Calculated properties

HSE06 ΔSCF on r2SCAN geometries gives the P_O defect in zinc oxide (charge -1, atom: P with 4 Zn at 2.21 Å, part of the defect) (remark: such values missed their lab check, which had only other elements) a P 2p XPS chemical shift vs. P on the Zn site (q = +3) of -9.26 eV.
PBEsol ΔSCF on r2SCAN geometries predicts that F on O's site next to P on Si's site in Si2N2O (space group Cmc21) (charge 0, atom: P with 3 N at 1.73 to 1.76 Å, part of the defect) (remark: such values missed their lab check, which had only other elements) has a P 2p XPS chemical shift vs. P on the Si site (q = +1) of -3.32 eV.
r2SCAN ΔSCF gives P on Si's site next to a vacancy of O in alpha-quartz SiO2 (space group P3221) (charge -1, atom: P with 2 O at 1.67 to 1.68 Å and 1 Si at 2.33 Å, part of the defect) (remark: such values missed their lab check, which had only other elements) a P 2p XPS chemical shift vs. P on the Si site (q = +1) of -6.60 eV, a P 2p initial-state CLS vs. P_Si (q = +1) of -5.90 eV and a P 2p XPS shift due to final-state effects (referenced to phosphorus substituting for silicon in the +1 charge state) of -0.70 eV.
PBEsol ΔSCF on r2SCAN geometries predicts that the O_P defect in gallium phosphide (charge -1, atom: P with 4 Ga at 2.35 to 2.76 Å, 3.3 Å from the defect) (remark: such values missed their lab check, which had only other elements) has a P 2p core-electron binding energy shift (ΔCEBE) relative to the pristine lattice of -0.58 eV.
r2SCAN ΔSCF gives P on C's site next to interstitial F in 4H-SiC (space group P63mc) (4H polytype, charge 0, on the C site with 4 Si at 1.88 to 1.90 Å, atom: P with 4 Si at 2.10 to 2.18 Å and 1 F at 2.25 Å, part of the defect) (remark: such values missed their lab check, which had only other elements) a P 2p XPS chemical shift vs. P on the Si site (q = +1) of -3.56 eV, a P 2p initial-state CLS vs. P_Si (q = +1) of -3.46 eV and a P 2p XPS shift due to final-state effects (referenced to phosphorus substituting for silicon in the +1 charge state) of -0.10 eV.
r2SCAN ΔSCF gives P on N's site next to P on N's site in wurtzite GaN (space group P63mc) (charge +2, atom: P with 4 Ga at 2.26 to 2.53 Å and 1 P at 2.33 Å, part of the defect) (remark: such values missed their lab check, which had only other elements) a P 2p XPS chemical shift vs. P on the Ga site (q = +2) of -4.03 eV, a P 2p initial-state CLS vs. P_Ga (q = +2) of -3.26 eV and a P 2p XPS shift due to final-state effects (referenced to phosphorus substituting for gallium in the +2 charge state) of -0.77 eV.
r2SCAN ΔSCF predicts that the P_Al defect in alpha-alumina (space group R-3c) (charge 0, atom: P with 3 O at 1.73 Å, part of the defect) (remark: such values missed their lab check, which had only other elements) has a P 2p XPS chemical shift vs. P on the Al site (q = +2) of -3.89 eV, a P 2p initial-state CLS vs. P_Al (q = +2) of -4.26 eV and a P 2p XPS shift due to final-state effects (referenced to phosphorus substituting for aluminum in the +2 charge state) of 0.37 eV.
r2SCAN ΔSCF gives As on In's site in zinc-blende InP (space group F-43m) (charge +2, atom: P with 1 As at 2.37 Å and 3 In at 2.65 Å, 2.4 Å from the defect) (remark: such values missed their lab check, which had only other elements; one k-point can split like atoms by about 0.3 eV) a P 2p core-electron binding energy shift (ΔCEBE) relative to the pristine lattice of 1.24 eV, a P 2p BE shift due to initial-state effects, relative to the perfect lattice of 1.36 eV and a final-state contribution to the P 2p core-level shift relative to the perfect crystal of -0.12 eV.
PBEsol ΔSCF on r2SCAN geometries predicts that Vac_N-P_Si in beta-silicon nitride (space group P6_3/m) (charge 0, on the N site with 3 Si at 1.73 to 1.74 Å, atom: P with 3 N at 1.71 to 1.72 Å, part of the defect) (remark: such values missed their lab check, which had only other elements) has a P 2p XPS chemical shift vs. P on the Si site (q = +1) of -2.68 eV.
HSE06 ΔSCF predicts that a P atom (bonded to 4 Ga at 2.36 to 2.37 Å; 6.8 Å into the GaP from the interface) in a stack of pseudomorphic GaP on Si(001) (remark: atoms' shifts narrowly missed their lab check; one small model of the interface) has a P 2p XPS peak shift toward higher binding energy from the average position inside the GaP of -0.01 eV.
r2SCAN ΔSCF predicts that P_Si-B_Ge in zinc-blende Si0.5Ge0.5 (space group F-43m) (an ordered alloy, charge 0, atom: P with 1 B at 2.07 Å and 3 Ge at 2.43 to 2.44 Å, part of the defect) (remark: such values missed their lab check, which had only other elements; one k-point can split like atoms by about 0.3 eV) has a P 2p XPS chemical shift vs. P on the Ge site (q = +1) of -0.46 eV, a P 2p initial-state CLS vs. P_Ge (q = +1) of -0.31 eV and a P 2p XPS shift due to final-state effects (referenced to phosphorus substituting for germanium in the +1 charge state) of -0.15 eV.
PBEsol ΔSCF on r2SCAN geometries gives H_i-P_S in molybdenite (molybdenum disulfide) (space group P6_3/mmc) (2H polytype, at the measured lattice, charge 0, atom: P with 1 H at 1.40 Å, 3 Mo at 2.37 Å and 1 S at 2.96 Å, part of the defect) (remark: such values missed their lab check, which had only other elements) a P 2p XPS chemical shift vs. P on the S site (q = -1) of 1.46 eV.
HSE06 ΔSCF gives a P atom (bonded to 4 In at 2.52 to 2.65 Å; 2.0 Å into the InP from the interface) in a stack of Al2O3 film on the In-terminated InP(001) substrate (remark: atoms' shifts narrowly missed their lab check; one small model of the interface) a P 2p XPS peak shift toward higher binding energy from the average position inside the InP of -0.07 eV.
PBEsol ΔSCF on r2SCAN geometries predicts that Vac_Ge-P_Ge in germanium (at the measured lattice, charge -1, atom: P with 3 Ge at 2.38 Å, part of the defect) (remark: such values missed their lab check, which had only other elements; the ground state's spin is unsure; one k-point can split like atoms by about 0.3 eV; less sure, as charge may have moved towards the hole) has a P 2p XPS chemical shift vs. P on the Ge site (q = +1) of -1.17 eV.
r2SCAN ΔSCF gives the P_O defect in monoclinic hafnium oxide (space group P2_1/c) (charge -1, on the O site with 3 Hf at 2.04 to 2.14 Å, atom: P with 5 Hf at 2.38 to 3.06 Å and 8 O at 2.72 to 3.07 Å, part of the defect) (remark: such values missed their lab check, which had only other elements) a P 2p XPS chemical shift vs. P on the Hf site (q = +1) of -8.53 eV, a P 2p initial-state CLS vs. P_Hf (q = +1) of -7.26 eV and a P 2p XPS shift due to final-state effects (referenced to phosphorus substituting for hafnium in the +1 charge state) of -1.27 eV.